Relaxed structures from a DFT study of interstitial O near the interface of amorphous SiO2 on amorphous InGaZnO4

They can include metastable forms and reference structures, such as a clean host or a free molecule. Learned potentials proposed many of the starting structures, and made any amorphous part.

A periodic cell (Ga20In20O151Si35Zn20, charge -1, net moment 1 μB), relaxed in r2SCAN:
246
Lattice="11 0 0 0 11 0 0 0 26.3236" pbc="T T T"
Si 9.328 10.081 0.096
O 4.778 10.314 0.069
O 7.637 9.98 0.156
O 9.771 0.559 0.406
O 6.74 1.907 0.4
O 1.563 7.495 0.533
O 4.659 3.77 0.576
Zn 0.484 5.791 0.607
Ga 6.308 0.172 0.74
Zn 8.862 2.156 0.65
O 2.188 2.531 0.744
O 2.123 10.463 0.809
In 5.443 5.809 0.956
O 9.583 6.036 1.023
O 6.722 7.453 1.163
O 10.009 9.05 1.176
Ga 0.918 8.742 1.938
Zn 3.023 3.908 2.005
In 8.701 7.569 1.994
In 1.926 1.029 2.211
O 9.067 3.249 2.208
O 1.09 4.77 2.226
O 6.111 10.808 2.5
O 4.342 5.419 2.697
Zn 4.659 9.416 2.734
Ga 10.704 3.652 2.899
O 2.66 8.477 2.861
O 10.903 7.525 3.134
O 0.758 10.312 3.121
O 6.039 2.89 3.167
O 0.491 2.063 3.344
O 3.534 10.942 3.31
Zn 7.898 2.515 3.534
O 3.198 2.56 3.454
Zn 3.655 7.014 3.724
Ga 5.601 4.548 3.823
O 8.178 8.544 3.762
Zn 0.78 5.962 3.948
In 5.059 1.24 3.994
O 7.068 5.664 3.993
Zn 7.419 10.301 3.952
O 8.609 0.828 4.229
O 5.146 8.202 4.194
Ga 2.25 9.881 4.182
O 10.348 4.588 4.513
In 10.698 0.622 4.661
O 2.431 6.176 4.939
Zn 6.821 7.43 4.928
In 9.952 8.236 4.903
Ga 2.635 2.269 5.198
O 6.076 10.871 5.248
O 1.862 0.607 5.391
O 4.822 4.633 5.485
In 8.376 4.961 5.519
O 7.336 3.111 5.556
O 2.775 9.018 5.705
O 10.953 9.807 5.731
Zn 4.966 9.316 5.943
O 4.346 1.97 5.953
O 8.626 6.993 6.026
O 0.199 7.008 6.151
O 10.215 1.907 6.275
O 1.933 3.618 6.261
Zn 10.947 3.72 6.293
Ga 3.209 5.037 6.301
In 8.014 1.244 6.383
Ga 1.907 7.568 6.5
Ga 5.653 3.45 6.745
O 8.425 10.238 6.741
O 6.21 7.986 6.877
In 2.082 10.532 7.247
O 9.527 4.731 7.319
O 2.949 6.398 7.472
O 6.244 1.736 7.64
O 6.732 4.814 7.602
Ga 9.984 6.651 7.57
Zn 10.183 9.861 7.572
O 4.254 10.185 7.595
Ga 4.579 0.991 7.726
Ga 7.548 8.938 7.709
O 4.105 3.946 7.946
O 2.817 1.338 8.244
O 1.585 8.659 8.155
Zn 10.53 1.73 8.293
O 0.411 0.045 8.428
O 8.609 2.015 8.43
Zn 5.886 6.565 8.394
O 9.243 8.267 8.371
Ga 2.503 3.123 8.514
Ga 8.025 3.834 8.588
O 0.664 3.317 8.753
O 0.267 6.234 8.882
O 6.994 9.964 9.21
In 2.246 7.045 9.4
Ga 6.932 1.158 9.53
O 4.508 7.613 9.456
O 7.421 7.243 9.572
Ga 10.779 4.667 9.701
In 4.809 9.606 9.707
O 5.039 0.723 9.773
O 6.754 3.093 9.859
O 8.93 4.771 9.921
Zn 5.014 3.959 9.954
Zn 0.955 9.702 9.99
O 3.232 3.106 10.311
O 5.995 5.656 10.544
In 8.465 9.089 10.607
O 10.206 10.246 10.638
O 3.219 5.742 10.66
O 2.872 10.099 10.685
In 3.145 1.125 10.911
Ga 7.871 5.883 11.029
O 7.86 0.795 11.097
O 1.345 8.077 11.128
O 9.873 2.599 11.333
O 0.549 4.956 11.338
Ga 4.653 6.69 11.325
Ga 10.404 0.844 11.58
Zn 2.4 4.288 11.597
O 9.072 7.193 11.649
O 1.205 1.364 11.824
In 7.822 2.841 11.768
O 4.718 8.464 12.008
O 5.703 2.572 12.279
In 0.18 6.85 12.365
O 7.592 4.785 12.546
O 7.466 9.29 12.464
Zn 10.756 3.762 12.663
In 2.668 8.949 12.704
Zn 7.857 0.202 13.026
O 3.61 1.12 12.99
O 4.495 5.735 13.097
O 9.872 0.002 13.221
Ga 5.753 9.197 13.438
O 5.936 0.113 13.496
Si 5.132 1.552 13.455
O 2.35 4.228 13.496
O 2.148 6.939 13.454
Zn 8.496 7.909 13.473
O 10.396 8.389 13.647
O 10.293 5.436 13.652
In 5.932 4.245 13.831
O 1.319 10.24 13.794
In 1.724 1.526 13.908
O 8.198 2.059 13.851
Si 3.042 5.645 13.922
O 10.841 2.541 14.142
Si 10.744 9.904 14.064
O 6.715 7.913 14.469
O 4.057 9.245 14.458
O 5.189 2.504 14.734
Si 9.384 2.472 14.88
Si 9.736 5.388 15.157
O 9.028 3.966 15.436
O 6.287 5.384 15.449
O 8.656 6.607 15.366
O 3.365 5.697 15.514
Si 7.018 6.767 15.604
O 10.26 10.054 15.611
O 2.157 1.89 15.83
Si 4.054 9.67 16.04
O 9.562 1.525 16.18
O 10.982 5.587 16.158
O 5.332 10.635 16.234
O 2.723 10.43 16.544
O 7.836 10.66 16.601
Si 9.416 10.984 16.623
O 4.385 3.745 17.021
Si 3.571 5.121 17.009
O 4.284 8.419 17.023
Si 2.471 0.963 17.077
O 6.702 7.345 17.085
Si 6.448 0.181 17.248
O 6.302 1.789 17.382
Si 0.552 5.443 17.641
O 2.083 4.92 17.655
Si 4.942 2.527 17.893
Si 5.283 7.469 17.861
O 3.771 1.413 17.955
O 4.443 6.098 17.98
O 1.256 0.994 18.147
O 9.966 10.727 18.119
O 0.505 6.936 18.286
O 10.596 4.469 18.521
O 6.307 10.571 18.749
Si 10.941 0.676 18.992
O 10.07 2.002 19.325
O 5.7 8.073 19.32
O 5.31 3.08 19.386
O 2.538 8.045 19.609
Si 1.085 7.331 19.723
Si 10.349 3.51 19.793
Si 5.782 9.597 19.908
O 4.254 9.915 20.36
O 0.359 10.971 20.379
O 3.118 4.036 20.462
O 0.095 8.354 20.493
O 1.262 5.989 20.598
O 0.663 3.458 20.729
Si 4.7 3.832 20.656
O 9.118 4.058 20.721
O 5.305 5.325 20.868
Si 3.273 8.749 20.878
Si 1.755 4.555 21.123
Si 0.573 9.681 21.305
O 6.65 9.767 21.259
O 4.026 7.589 21.737
O 2.119 9.466 21.753
O 4.966 2.978 22.005
Si 5.027 6.367 22.071
Si 8.82 3.93 22.304
O 6.479 6.95 22.429
O 7.54 2.989 22.561
O 1.918 4.72 22.718
O 10.757 9.861 22.665
O 8.898 8.019 22.848
Si 6.692 10.334 22.795
O 6.027 0.807 22.909
Si 6.092 2.408 23.007
O 10.157 3.404 23.043
O 8.531 5.385 23.021
O 8.272 10.573 23.116
Si 7.853 6.859 23.23
O 4.394 5.526 23.333
Si 9.403 9.469 23.406
Si 2.938 5.058 23.911
O 6.038 9.325 23.852
O 5.761 2.891 24.522
Si 10.583 3.44 24.611
O 2.407 6.353 24.744
O 0.756 2.354 24.848
O 2.986 3.698 24.801
O 7.59 6.912 24.838
O 9.71 9.419 24.985
O 3.019 0.935 25.133
O 2.863 9.089 25.094
O 10.928 4.938 25.186
O 9.157 3.181 25.376
Si 2.269 2.375 25.451
In 8.727 5.279 25.675
Si 2.777 7.584 25.738
In 6.215 8.451 25.672
Si 3.179 10.487 25.909
Si 5.956 3.221 26.095
O 4.33 7.294 26.236
O 6.891 4.557 26.311

A periodic cell (Ga20In20O151Si35Zn20, charge +1, net moment 1 μB), relaxed in r2SCAN:
246
Lattice="11 0 0 0 11 0 0 0 26.3236" pbc="T T T"
O 6.89 4.538 0.017
Si 9.315 10.078 0.125
O 7.621 9.969 0.186
O 4.698 10.269 0.193
O 6.715 1.888 0.395
O 9.762 0.544 0.491
O 1.55 7.46 0.532
Zn 8.828 2.142 0.605
O 4.644 3.757 0.578
Zn 0.469 5.769 0.575
Ga 6.278 0.157 0.73
O 2.147 2.508 0.736
O 2.022 10.41 0.819
In 5.428 5.799 0.939
O 9.568 5.997 1.029
O 6.69 7.456 1.175
O 9.999 9.029 1.192
Ga 0.9 8.738 1.889
Zn 3.018 3.879 1.959
In 8.676 7.547 1.963
In 1.864 1.014 2.192
O 9.056 3.204 2.2
O 1.076 4.74 2.212
O 6.084 10.828 2.505
Zn 4.601 9.414 2.585
O 4.308 5.417 2.679
O 2.662 8.466 2.82
Ga 10.693 3.625 2.863
O 10.922 7.502 3.125
O 6.028 2.87 3.163
O 0.708 10.264 3.171
O 3.498 10.941 3.277
O 0.479 2.05 3.388
O 3.171 2.546 3.433
Zn 7.871 2.457 3.486
Zn 3.66 7.015 3.702
O 8.181 8.547 3.745
Ga 5.558 4.528 3.782
O 7.022 5.657 3.926
Zn 0.809 5.932 3.883
Zn 7.38 10.282 3.893
In 5.022 1.229 3.963
O 5.127 8.261 4.144
Ga 2.257 9.848 4.131
O 8.575 0.803 4.274
O 10.344 4.55 4.495
In 10.664 0.588 4.665
Zn 6.799 7.425 4.834
O 2.421 6.183 4.942
In 9.978 8.214 4.862
Ga 2.567 2.237 5.155
O 6.111 10.915 5.267
O 1.796 0.573 5.398
O 4.776 4.619 5.446
In 8.378 4.939 5.378
O 7.292 3.134 5.58
O 2.721 9.03 5.688
O 4.286 1.947 5.912
O 8.646 6.944 5.939
Zn 4.948 9.346 5.872
O 10.748 9.83 5.86
O 0.242 7.03 6.145
O 1.851 3.592 6.216
Zn 10.875 3.607 6.236
Ga 3.149 4.978 6.263
In 7.911 1.22 6.366
O 10.155 1.798 6.354
Ga 1.964 7.547 6.494
Ga 5.615 3.476 6.705
O 6.113 7.9 6.797
O 8.199 10.292 7.161
In 1.998 10.503 7.237
O 9.461 4.674 7.26
O 3.15 6.429 7.423
Ga 10.035 6.49 7.452
Ga 4.505 0.965 7.635
O 6.144 1.794 7.627
O 6.557 4.886 7.645
O 4.25 10.15 7.563
Zn 10.037 9.998 7.652
Ga 7.36 8.797 7.792
O 3.991 3.939 7.892
Zn 5.345 6.55 8.082
O 2.745 1.28 8.169
O 1.638 8.651 8.177
Zn 10.388 1.765 8.382
O 8.485 2.167 8.421
O 8.877 7.718 8.405
Ga 2.453 3.042 8.53
O 0.326 0.068 8.616
Ga 7.947 4 8.578
O 0.621 3.26 8.821
O 0.373 6.135 8.759
O 9.644 8.726 9.172
Ga 6.796 1.445 9.439
In 2.282 6.958 9.403
O 4.373 7.608 9.475
O 6.795 9.235 9.478
O 5.029 0.714 9.711
Ga 10.78 4.673 9.698
In 4.726 9.605 9.722
O 6.668 3.27 9.926
Zn 4.929 4.2 9.874
O 8.939 4.88 9.893
Zn 1.021 9.645 9.988
O 3.253 3.057 10.274
O 6.219 5.956 10.503
O 3.424 5.595 10.605
O 7.754 0.685 10.829
In 8.413 9.607 10.784
O 2.873 10.162 10.773
O 10.481 10.511 10.867
In 3.288 1.159 11.055
O 1.407 8.028 11.082
Ga 7.913 5.802 11.205
O 0.554 5 11.339
Ga 4.766 6.73 11.322
O 9.822 2.618 11.379
Zn 2.369 4.239 11.544
O 8.973 7.229 11.66
In 7.775 2.655 11.798
Ga 10.725 1.095 11.85
O 1.411 1.769 11.984
O 4.775 8.5 12.028
O 5.742 2.453 12.332
In 0.165 6.914 12.337
O 7.669 4.608 12.608
Zn 10.566 3.908 12.66
In 2.733 8.944 12.749
O 7.599 9.445 12.694
O 3.655 1.09 13.145
O 4.583 5.732 13.09
O 9.958 0.015 13.21
O 2.207 6.895 13.395
Zn 7.953 0.179 13.541
O 2.467 4.204 13.482
Zn 8.521 7.878 13.499
Ga 5.783 9.194 13.508
Si 5.178 1.522 13.568
O 10.413 8.404 13.64
O 5.995 0.109 13.659
O 10.277 5.538 13.676
O 1.384 10.188 13.72
In 5.994 4.249 13.897
Si 3.136 5.657 13.916
O 8.263 2.039 13.963
In 1.984 2.121 14.043
O 10.863 2.625 14.097
Si 10.851 9.896 14.069
O 6.708 7.804 14.395
O 4.112 9.225 14.51
O 5.192 2.548 14.789
Si 9.474 2.533 14.955
Si 9.769 5.463 15.211
O 8.677 6.662 15.439
O 9.083 4.022 15.47
O 6.362 5.353 15.525
O 3.428 5.677 15.503
Si 7.026 6.774 15.635
O 10.307 10.096 15.589
O 2.118 2.095 16.017
Si 4.074 9.725 16.078
O 9.713 1.571 16.22
O 0.045 5.649 16.16
O 5.397 10.627 16.282
O 2.761 10.577 16.459
O 7.903 10.76 16.543
Si 9.499 0.023 16.642
Si 3.61 5.139 17.03
O 6.649 7.461 17.041
O 4.428 3.767 17.06
O 4.212 8.5 17.11
Si 2.503 1.043 17.151
Si 6.514 0.206 17.279
O 6.348 1.812 17.405
O 2.116 4.958 17.651
Si 0.591 5.492 17.662
Si 4.998 2.558 17.943
Si 5.26 7.539 17.883
O 3.832 1.438 18.006
O 4.47 6.141 17.974
O 10.017 10.73 18.131
O 1.319 0.958 18.242
O 0.546 6.98 18.308
O 10.615 4.506 18.502
O 6.419 10.573 18.769
Si 10.961 0.692 19.04
O 10.085 2.033 19.286
O 5.73 8.101 19.336
O 5.379 3.123 19.419
O 2.577 8.081 19.639
Si 10.36 3.539 19.772
Si 1.126 7.363 19.754
Si 5.834 9.622 19.93
O 0.302 0.008 20.45
O 3.134 4.035 20.429
O 4.302 9.957 20.357
O 0.138 8.379 20.532
O 1.302 6.004 20.601
O 0.675 3.474 20.702
Si 4.714 3.866 20.671
O 9.128 4.083 20.698
O 5.288 5.37 20.888
Si 3.308 8.807 20.898
Si 1.778 4.556 21.106
Si 0.594 9.711 21.349
O 6.683 9.771 21.293
O 4.046 7.649 21.778
O 2.156 9.546 21.757
O 4.956 3.01 22.022
Si 5.023 6.404 22.1
Si 8.825 3.946 22.28
O 7.538 3.018 22.538
O 6.479 6.974 22.468
O 1.941 4.69 22.704
O 10.794 9.852 22.725
Si 6.712 10.361 22.819
O 6.043 0.832 22.904
O 8.905 8.035 22.873
Si 6.098 2.432 23
O 10.157 3.401 23.016
O 8.546 5.395 23.018
O 8.291 10.591 23.148
Si 7.868 6.866 23.237
O 4.391 5.547 23.356
Si 9.418 9.48 23.433
Si 2.942 5.03 23.909
O 6.031 9.385 23.898
O 5.769 2.909 24.519
Si 10.571 3.414 24.584
O 0.738 2.324 24.83
O 2.982 3.661 24.797
O 2.384 6.306 24.76
O 7.603 6.902 24.852
O 9.705 9.429 25.017
O 2.834 9.06 25.107
O 2.993 0.893 25.17
O 10.91 4.906 25.182
O 9.137 3.152 25.341
Si 2.246 2.346 25.439
In 8.72 5.251 25.659
Si 2.762 7.546 25.732
In 6.223 8.422 25.659
Si 3.12 10.444 25.939
Si 5.945 3.213 26.093
O 4.32 7.276 26.225

A periodic cell (Ga20In20O151Si35Zn20, net moment 2 μB), relaxed in r2SCAN:
246
Lattice="11 0 0 0 11 0 0 0 26.3236" pbc="T T T"
O 6.895 4.559 -0.002
Si 9.33 10.095 0.099
O 4.759 10.309 0.107
O 7.638 9.989 0.167
O 9.775 0.568 0.43
O 6.735 1.913 0.411
O 1.571 7.494 0.535
Zn 8.858 2.165 0.637
O 4.658 3.779 0.582
Zn 0.485 5.797 0.592
Ga 6.304 0.176 0.738
O 2.183 2.53 0.745
O 2.096 10.445 0.813
In 5.449 5.819 0.95
O 9.585 6.039 1.022
O 6.72 7.469 1.171
O 10.018 9.06 1.175
Ga 0.931 8.768 1.909
Zn 3.039 3.909 1.985
In 8.704 7.583 1.977
In 1.917 1.034 2.204
O 9.086 3.251 2.205
O 1.099 4.775 2.222
O 6.106 10.821 2.505
O 4.353 5.436 2.7
Zn 4.642 9.427 2.695
Ga 10.717 3.659 2.898
O 2.676 8.493 2.854
O 10.924 7.542 3.126
O 0.758 10.323 3.128
O 6.051 2.905 3.179
O 3.528 10.96 3.309
O 0.52 2.086 3.38
Zn 7.904 2.518 3.508
O 3.217 2.579 3.452
Zn 3.669 7.03 3.716
Ga 5.604 4.563 3.823
O 8.188 8.55 3.763
Zn 0.803 5.973 3.904
Zn 7.419 10.306 3.932
In 5.06 1.251 3.981
O 7.072 5.676 4.008
O 8.612 0.838 4.219
O 5.151 8.235 4.195
Ga 2.254 9.886 4.176
O 10.358 4.601 4.519
In 10.698 0.626 4.66
O 2.433 6.194 4.936
Zn 6.825 7.446 4.913
In 9.969 8.236 4.886
Ga 2.626 2.276 5.177
O 6.098 10.905 5.257
O 1.861 0.616 5.402
O 4.822 4.648 5.489
In 8.394 4.97 5.51
O 7.333 3.133 5.579
O 2.771 9.029 5.706
O 10.95 9.813 5.737
Zn 4.973 9.335 5.926
O 4.34 1.979 5.95
O 8.636 7.001 6.038
O 0.2 7.023 6.165
O 10.199 1.913 6.278
O 1.937 3.614 6.276
Zn 10.944 3.722 6.281
Ga 3.202 5.043 6.284
In 7.991 1.246 6.351
Ga 1.914 7.57 6.486
Ga 5.655 3.464 6.737
O 8.428 10.258 6.744
O 6.216 8.001 6.883
In 2.076 10.534 7.244
O 9.523 4.735 7.348
O 2.941 6.392 7.47
O 6.235 1.736 7.643
O 6.716 4.816 7.636
Ga 9.972 6.674 7.561
Zn 10.18 9.872 7.562
O 4.266 10.184 7.594
Ga 4.571 0.993 7.682
Ga 7.544 8.969 7.698
O 4.106 3.938 7.952
O 1.597 8.665 8.162
O 2.825 1.323 8.265
Zn 10.517 1.721 8.276
O 0.406 0.042 8.443
O 8.591 1.999 8.442
Zn 5.889 6.577 8.375
O 9.228 8.285 8.39
Ga 2.495 3.112 8.493
Ga 8.02 3.832 8.591
O 0.654 3.308 8.752
O 0.245 6.271 8.9
O 7.022 9.976 9.232
In 2.257 7.049 9.389
Ga 6.937 1.166 9.477
O 4.512 7.604 9.459
Ga 10.767 4.683 9.647
O 7.415 7.195 9.594
In 4.814 9.602 9.704
O 5.067 0.706 9.802
O 6.745 3.08 9.874
Zn 5.001 3.967 9.895
O 8.929 4.702 9.973
Zn 0.97 9.675 9.969
O 3.226 3.099 10.301
O 5.985 5.633 10.568
In 8.503 9.004 10.568
O 3.192 5.74 10.666
O 2.869 10.097 10.695
O 10.225 10.193 10.67
In 3.166 1.122 10.901
Ga 7.862 5.859 11.041
O 7.906 0.832 11.104
O 1.349 8.056 11.133
O 0.5 4.878 11.328
Ga 4.642 6.675 11.329
O 9.806 2.462 11.386
Ga 10.47 0.742 11.641
Zn 2.389 4.267 11.584
O 9.078 7.16 11.662
O 1.209 1.403 11.835
In 7.747 2.869 11.803
O 4.722 8.449 12.005
O 5.68 2.564 12.294
In 0.189 6.827 12.37
O 7.49 9.32 12.423
O 7.575 4.788 12.582
Zn 10.729 3.738 12.652
In 2.671 8.939 12.708
O 3.609 1.094 12.993
Zn 7.885 0.186 13.075
O 4.47 5.71 13.095
O 9.875 10.972 13.27
Ga 5.752 9.193 13.425
O 5.951 0.105 13.478
Si 5.124 1.533 13.465
O 2.322 4.203 13.484
O 2.133 6.919 13.456
Zn 8.508 7.92 13.464
O 10.3 5.403 13.649
O 10.409 8.366 13.659
O 1.321 10.238 13.789
In 1.748 1.554 13.925
O 8.178 2.045 13.859
In 5.887 4.245 13.87
Si 3.019 5.62 13.925
O 10.812 2.53 14.103
Si 10.763 9.872 14.105
O 6.741 7.912 14.427
O 4.067 9.241 14.448
O 5.173 2.482 14.747
Si 9.37 2.46 14.886
Si 9.739 5.376 15.162
O 9.025 3.954 15.435
O 8.66 6.598 15.352
O 6.28 5.402 15.454
O 3.356 5.666 15.507
Si 7.025 6.779 15.593
O 10.278 10.018 15.648
O 2.125 1.925 15.847
Si 4.057 9.681 16.032
O 9.591 1.502 16.163
O 10.986 5.577 16.155
O 5.344 10.635 16.218
O 2.724 10.459 16.5
O 7.842 10.668 16.588
Si 9.425 10.968 16.641
O 4.391 3.745 17.023
Si 3.571 5.118 17.015
O 4.267 8.435 17.024
Si 2.463 0.974 17.078
O 6.694 7.388 17.053
Si 6.452 0.181 17.246
O 6.302 1.789 17.379
Si 0.552 5.445 17.647
O 2.084 4.924 17.66
O 3.769 1.415 17.947
Si 4.944 2.526 17.902
Si 5.28 7.486 17.851
O 4.453 6.107 17.96
O 1.251 0.977 18.146
O 9.957 10.728 18.14
O 0.502 6.94 18.282
O 10.591 4.471 18.517
O 6.31 10.568 18.742
Si 10.939 0.679 19.008
O 10.07 2.009 19.32
O 5.707 8.076 19.309
O 5.307 3.076 19.392
O 2.537 8.041 19.607
Si 1.08 7.335 19.723
Si 10.347 3.516 19.795
Si 5.783 9.598 19.907
O 4.252 9.913 20.347
O 0.362 10.983 20.394
O 3.119 4.051 20.458
O 0.094 8.365 20.488
O 1.249 5.992 20.598
O 0.666 3.459 20.723
Si 4.699 3.836 20.661
O 9.117 4.066 20.721
O 5.313 5.326 20.869
Si 3.274 8.747 20.874
Si 1.753 4.56 21.122
Si 0.577 9.685 21.311
O 6.645 9.771 21.26
O 4.03 7.59 21.732
O 2.123 9.464 21.752
O 4.957 2.983 22.012
Si 5.03 6.368 22.072
Si 8.818 3.936 22.304
O 6.479 6.956 22.437
O 7.535 2.999 22.56
O 1.917 4.719 22.718
O 10.763 9.861 22.672
Si 6.691 10.343 22.794
O 6.027 0.815 22.911
O 8.899 8.024 22.855
Si 6.089 2.415 23.009
O 10.156 3.406 23.038
O 8.532 5.389 23.029
O 8.272 10.579 23.111
Si 7.855 6.864 23.233
O 4.394 5.527 23.333
Si 9.404 9.476 23.406
Si 2.94 5.051 23.909
O 6.036 9.341 23.86
O 5.761 2.896 24.527
Si 10.581 3.439 24.605
O 0.75 2.351 24.849
O 2.986 3.689 24.8
O 2.409 6.341 24.753
O 7.59 6.916 24.844
O 9.706 9.437 24.987
O 3.01 0.926 25.147
O 2.862 9.085 25.096
O 10.926 4.936 25.185
Si 2.262 2.371 25.449
O 9.151 3.184 25.367
In 8.729 5.282 25.668
Si 2.782 7.577 25.735
In 6.222 8.454 25.667
Si 3.166 10.477 25.917
Si 5.955 3.227 26.098
O 4.336 7.297 26.233

A periodic cell (Ga20In20O151Si35Zn20, charge -2), relaxed in r2SCAN:
246
Lattice="11 0 0 0 11 0 0 0 26.3236" pbc="T T T"
O 7.642 9.988 0.148
Si 9.332 10.075 0.087
O 9.784 0.557 0.355
O 6.752 1.912 0.39
O 1.565 7.518 0.532
Zn 8.877 2.147 0.645
O 4.663 3.776 0.564
Zn 0.492 5.805 0.616
Ga 6.313 0.18 0.744
O 2.192 2.55 0.732
O 2.193 10.506 0.803
In 5.441 5.814 0.962
O 9.592 6.048 1.02
O 6.74 7.442 1.141
O 10.003 9.05 1.173
Zn 3.005 3.927 2.019
In 8.704 7.565 2.014
Ga 0.906 8.727 1.977
In 1.946 1.042 2.212
O 9.056 3.257 2.183
O 1.084 4.783 2.224
O 6.085 10.798 2.492
O 4.331 5.426 2.689
Zn 4.638 9.426 2.796
Ga 10.69 3.666 2.887
O 2.64 8.485 2.889
O 6.019 2.89 3.141
O 10.874 7.527 3.141
O 0.761 10.332 3.087
O 0.476 2.07 3.313
O 3.188 2.552 3.432
O 3.525 10.947 3.353
Zn 7.887 2.538 3.529
Zn 3.655 7.018 3.742
Ga 5.592 4.544 3.823
O 8.153 8.543 3.76
Zn 7.41 10.302 3.945
In 5.05 1.258 4.021
O 7.052 5.67 3.984
Zn 0.751 5.968 3.996
O 8.598 0.828 4.179
O 5.143 8.201 4.224
Ga 2.213 9.905 4.217
O 10.299 4.608 4.477
In 10.674 0.633 4.634
O 2.423 6.198 4.937
In 9.91 8.241 4.922
Zn 6.807 7.421 4.972
Ga 2.608 2.277 5.183
O 6.085 10.887 5.252
O 1.831 0.615 5.404
O 7.33 3.098 5.511
O 4.802 4.634 5.468
In 8.331 4.949 5.545
O 2.783 9.04 5.724
O 10.972 9.806 5.667
O 4.296 1.947 5.959
O 8.601 6.976 6.017
Zn 4.994 9.323 5.986
O 1.852 3.653 6.124
O 0.186 7.003 6.126
O 10.184 1.915 6.24
Zn 10.914 3.731 6.242
Ga 3.171 5.023 6.317
In 7.975 1.229 6.363
Ga 1.891 7.585 6.484
O 8.432 10.228 6.689
Ga 5.593 3.475 6.776
O 6.228 8.001 6.921
O 9.534 4.722 7.312
In 2.117 10.553 7.271
O 2.884 6.407 7.469
Zn 10.217 9.884 7.524
O 6.226 1.8 7.623
O 6.744 4.791 7.599
Ga 9.992 6.65 7.568
O 4.269 10.206 7.622
Ga 7.606 8.919 7.729
Ga 4.601 1.009 7.789
O 3.982 3.974 7.824
O 1.555 8.682 8.144
Zn 10.556 1.76 8.239
O 9.332 8.298 8.288
O 0.426 0.075 8.408
O 2.842 1.35 8.353
O 8.624 1.968 8.409
Zn 5.95 6.532 8.549
Ga 2.534 3.159 8.601
Ga 8.005 3.789 8.591
O 0.691 3.325 8.783
O 0.242 6.226 8.898
O 7.051 10.048 9.186
In 2.211 7.069 9.388
O 4.466 7.599 9.457
Ga 7.034 1.075 9.563
Ga 10.738 4.66 9.716
O 7.324 7.371 9.745
In 4.871 9.575 9.719
O 5.09 0.708 9.815
O 6.84 2.986 9.888
O 8.88 4.777 9.914
Zn 0.922 9.697 9.973
O 3.262 3.104 10.383
Zn 5.145 3.661 10.514
O 5.87 5.47 10.554
In 8.483 8.96 10.573
O 10.162 10.208 10.593
O 2.893 10.045 10.656
In 3.074 1.072 10.845
O 3.076 5.849 10.765
Ga 7.764 5.948 10.964
O 1.288 8.105 11.142
O 7.997 0.837 11.158
O 9.949 2.635 11.337
O 0.518 4.954 11.346
Ga 4.638 6.656 11.267
Ga 10.304 0.814 11.525
Zn 2.371 4.312 11.606
O 9.088 7.135 11.693
O 1.157 1.243 11.787
In 7.924 2.901 11.783
O 4.729 8.429 12.002
O 5.697 2.611 12.225
In 0.162 6.839 12.367
O 7.563 4.826 12.538
O 7.468 9.297 12.46
Zn 10.829 3.758 12.711
In 2.667 8.908 12.663
O 3.591 1.168 12.931
Zn 7.858 0.192 13.036
O 4.474 5.714 13.113
O 9.879 10.986 13.225
O 5.913 0.138 13.439
Si 5.111 1.576 13.399
Ga 5.765 9.189 13.403
O 2.296 4.245 13.508
O 2.128 6.951 13.485
Zn 8.487 7.896 13.452
O 10.304 5.419 13.68
O 10.382 8.367 13.682
In 5.947 4.295 13.843
O 1.325 10.195 13.809
In 1.688 1.431 13.864
O 8.207 2.071 13.856
Si 3.02 5.648 13.927
Si 10.742 9.883 14.066
O 10.854 2.517 14.172
O 4.073 9.249 14.435
O 6.733 7.917 14.486
O 5.208 2.526 14.677
Si 9.391 2.469 14.893
Si 9.747 5.38 15.178
O 8.673 6.596 15.41
O 9.041 3.958 15.464
O 6.29 5.401 15.487
O 3.349 5.698 15.524
Si 7.04 6.778 15.624
O 10.276 10.059 15.622
O 2.187 1.836 15.773
Si 4.067 9.656 16.015
O 9.546 1.522 16.199
O 0.004 5.572 16.169
O 5.336 10.636 16.217
O 2.736 10.396 16.553
O 7.838 10.647 16.605
Si 9.418 10.976 16.627
Si 2.478 0.939 17.044
O 4.386 3.741 17.008
Si 3.58 5.123 17.008
O 4.307 8.405 17
O 6.729 7.357 17.109
Si 6.447 0.177 17.234
O 6.3 1.786 17.369
Si 0.569 5.439 17.649
O 2.101 4.92 17.682
O 3.766 1.408 17.936
Si 4.937 2.521 17.88
Si 5.297 7.467 17.858
O 4.461 6.093 17.982
O 1.254 0.987 18.108
O 9.962 10.721 18.129
O 0.511 6.937 18.285
O 10.61 4.469 18.531
O 6.296 10.576 18.739
Si 10.956 0.67 18.978
O 10.094 1.998 19.326
O 5.691 8.079 19.322
O 5.3 3.071 19.376
O 2.543 8.054 19.603
Si 1.092 7.335 19.719
Si 10.362 3.506 19.797
Si 5.782 9.604 19.902
O 4.256 9.923 20.367
O 0.395 10.969 20.363
O 3.123 4.036 20.473
O 0.101 8.356 20.49
O 1.271 5.994 20.593
O 0.672 3.462 20.739
Si 4.706 3.825 20.652
O 9.122 4.045 20.715
O 5.315 5.316 20.862
Si 3.281 8.749 20.875
Si 1.762 4.563 21.129
O 6.66 9.78 21.245
Si 0.585 9.683 21.301
O 4.034 7.584 21.723
O 2.126 9.456 21.757
O 4.979 2.968 21.997
Si 5.038 6.365 22.061
Si 8.825 3.93 22.3
O 6.491 6.951 22.407
O 7.55 2.981 22.557
O 1.921 4.746 22.72
O 10.762 9.87 22.655
O 8.906 8.021 22.825
Si 6.704 10.332 22.787
O 6.035 0.803 22.914
Si 6.101 2.404 23.01
O 10.164 3.414 23.039
O 8.532 5.389 22.995
O 8.284 10.576 23.102
Si 7.861 6.863 23.217
O 4.403 5.534 23.325
Si 9.409 9.466 23.397
O 6.064 9.302 23.829
Si 2.943 5.083 23.914
O 5.769 2.897 24.517
Si 10.591 3.458 24.609
O 2.418 6.385 24.736
O 0.769 2.376 24.832
O 2.993 3.724 24.796
O 7.599 6.915 24.822
O 9.708 9.401 24.974
O 3.035 0.965 25.1
O 2.87 9.113 25.084
O 10.934 4.957 25.179
Si 2.279 2.396 25.445
O 9.168 3.192 25.372
In 8.729 5.288 25.686
Si 2.782 7.613 25.742
In 6.22 8.463 25.673
Si 3.212 10.518 25.884
Si 5.963 3.226 26.094
O 4.332 7.314 26.239
O 6.892 4.566 26.3
O 4.819 10.34 26.314
